Simulation summary

MgY2HfO6 in P21/c, (010) surface, 5.7 Å film | GGA-PBEsol | electron affinity χ 2.34 eV
Cs2Ga3 in I4/mmm, (101) surface, 5.8 Å film | r²SCAN | electron affinity χ 0.99 eV
PbF3 in Fm-3m, (001) surface, 13.5 Å film | GGA-PBEsol | electron affinity χ 6.56 eV
CaHfO₃(101̄1) in #148, 9.1 Å thick film | r2SCAN+D3(BJ) | electron affinity χ 1.20 eV
MgCd₃Zn₂S₆, (101̄0) slab, ~12 Å thick ({11-20} of the parent hexagonal lattice), outermost S replaced by Se | HSEsol | electron affinity χ 3.71 eV
CaBi₂S₄, 2D form | HSE | electron affinity χ 4.75 eV
okayamalite (Ca₂B₂SiO₇), (100) surface, 10.6 Å thick film | HSEsol | electron affinity χ 0.97 eV
stannite Cu₂CdGeS₄(100), 13.6 Å thick film | r²SCAN | electron affinity χ 5.07 eV
YGe₂NbO₆(010) in #38, 9.3 Å thick film | r2SCAN+D3(BJ)-ATM | electron affinity χ 3.25 eV
Ca₂AlBiO₆(010) in #14, 8.4 Å thick film | r2SCAN+D3(BJ)-ATM | electron affinity χ 5.23 eV
ordered Cd₀.₆Hg₀.₄Se₀.₄Te₀.₆(010) in #8, 4.5 Å thick film | HSEsol | electron affinity χ 3.58 eV
Rb₂CuTaS₄(100) in #70, 5.5 Å thick film | GGA-PBEsol | electron affinity χ 3.61 eV
Cu₂CdSiS₂Se₂(110) in #42, 13.9 Å thick film | HISS | electron affinity χ 4.73 eV
LuTlS₂(112̄0) in #166, 5.8 Å thick film | GAM | electron affinity χ 3.05 eV
SrCaMgP₂(110) in #36, 8.2 Å thick film | r²SCAN | electron affinity χ 1.90 eV
NaAg₂AsO₄(100) in #121, 9.9 Å thick film | r2SCAN+D3(BJ)-ATM | electron affinity χ 4.75 eV
Ag₂GeTe₃(010) in #36, 7.6 Å thick film | r²SCAN | electron affinity χ 4.36 eV
Zn₆S₅Se(101̄0) in #157, 11.4 Å thick film | r2SCAN+SOC | electron affinity χ 3.41 eV
ScBN₂(001) in #12, 14.6 Å thick film | r²SCAN | electron affinity χ 4.22 eV
Li₂SrSnSe₄(100) in #121, 3.5 Å thick film | TASK | electron affinity χ 3.19 eV
Ba5Se4Te in Immm, (100) surface, 7.0 Å film | GGA-PBEsol | electron affinity χ 2.57 eV
SbBO₃ in #2, 2D form, 4 monolayers | r2SCAN+D3(BJ) | electron affinity χ 2.62 eV
CuZnGaSe₃(010) in #8, 5.9 Å thick film | r2SCAN+rVV10 | electron affinity χ 4.01 eV
BaReF₆(112̄0) in #166, 11.2 Å thick film | r²SCAN | electron affinity χ 3.79 eV
Tl2MnCl2Br4 in I4/mmm, (101) surface, 11.4 Å film | r²SCAN | electron affinity χ 6.04 eV
SbTeCl in P3m1, sheet, 2 layers | HSE06+D3(BJ) (remark: doubtful) | electron affinity χ 6.24 eV
NaCrF₆(001) in #225, 4.1 Å thick film | LDA | electron affinity χ 7.37 eV
Sn₂HfF₈, gallium atom occupying a tin lattice site (GaSn) in a sheet, 1 out of 8 | HSE (remark: doubtful) | electron affinity χ 3.20 eV
CaMnCl4, Ga substituting for Mn in a sheet, 1 in 6 | r²SCAN | electron affinity χ 5.11 eV
β-BiF₃(100), 13.0 Å thick film | HSE | electron affinity χ 2.52 eV
Mg₂PbS₃(112̄0) in #164, 7.6 Å thick film | HLE17 | electron affinity χ 3.84 eV
K₂Li₂HfSe₄(010) in #12, 8.0 Å thick film | HSE | electron affinity χ 2.35 eV